DFT results

compound; method; log10 p (cm^-3); acceptor depth [eV]; supersaturation (μ − μ_sat) [eV]
crystal of BAs grown at anion share 0.5 and a temperature of 900 °C, with beryllium doping of 10^19.15 per cm³; VASP (PBEsol with hybrid band edges); 19.15; 0.0474; -0.0338